Simulation summary

At the r2SCAN level, a BeSr₂O₃(0 2 1) slab [Cmce, #64] shows a surface energy of 0.84 J m-2. According to r²SCAN+rVV10, a Cd₂HgSe₂S(1 0 0) slab [Cmc2₁, #36] has a surface energy of 0.38 J m-2. According to r2SCAN, an AlGaCu₂Te₄(1 0 0) slab [I4̄, #82] has a surface energy of 0.70 J m-2. At the r2SCAN level, a Rh₃Ge(1 0 1) slab [I4/mcm, #140] shows a surface energy of 1.84 J m-2. According to r²SCAN+rVV10, a carbonyl diazide(2 1 0) slab [Pnma, #62] has a surface energy of 0.15 J m-2. At the r²SCAN+rVV10 level, an AlSiCN(101̄1) slab [P3m1, #156] (remark: may be polar) shows a surface energy of 3.48 J m-2. At the r2SCAN level, a ZrHf₃O₈(1 1 1̄) slab [P1, #1] shows a surface energy of 1.44 J m-2. At the r2SCAN level, a MnCd₆O₈(3 1 1) slab [Fm3̄m, #225] (remark: may be polar) shows a surface energy of 1.21 J m-2. According to r²SCAN+rVV10, the (100) surface of Sr3Ga2O6 [I4/mmm] has a surface energy of 1.15 J m-2. At the r2SCAN level, the (11-2) surface of NaCr2S4 [P2/m] shows a surface energy of 0.40 J m-2. At the r2SCAN level, a CdFe₂(1 1 1) slab [Fd3̄m, #227] shows a surface energy of 1.50 J m-2. According to r2SCAN, a trinickel boride(2 0 1) slab [Pnma, #62] (treated as non-magnetic) has a surface energy of 2.58 J m-2. According to r2SCAN, a Ga₁₂IrSc₄(2 1 1) slab [Im3̄m, #229] has a surface energy of 1.23 J m-2. At the r2SCAN level, a Ga₂Fe₆B(112̄0) slab [P6̄2m, #189] shows a surface energy of 1.98 J m-2. At the r2SCAN level, the (20-25) surface of BaAl2H8 [R-3m] shows a surface energy of 0.19 J m-2. At the r2SCAN level, a TlAu₅(101̄0) slab [P6/mmm, #191] shows a surface energy of 0.71 J m-2. According to r²SCAN+rVV10, a ZnCd₄S₅(2 1 0) slab [I4̄, #82] has a surface energy of 0.60 J m-2. At the r²SCAN+rVV10 level, a Cd₅TeS₄(1 0 1) slab [I4̄m2, #119] (remark: may be polar) shows a surface energy of 0.57 J m-2. According to r2SCAN, a Ni₅TiSc₄(1 1 1) slab [P4/mmm, #123] (treated as non-magnetic) has a surface energy of 1.56 J m-2. According to r2SCAN, a Ho₂O₂Se(0 0 1) slab [I4/mmm, #139] (remark: may be polar) has a surface energy of 2.22 J m-2. According to r2SCAN, the (111) surface of Zr3SnO8 [P-43m] has a surface energy of 1.29 J m-2. According to r2SCAN, the (211) surface of CaSi2O5 [P-1] has a surface energy of 0.77 J m-2. According to r2SCAN, a GaCr₅(0 1 0) slab [Cmmm, #65] has a surface energy of 2.15 J m-2. According to r2SCAN, the (0001) surface of ilmenite CdTiO3 [R-3] has a surface energy of 0.85 J m-2.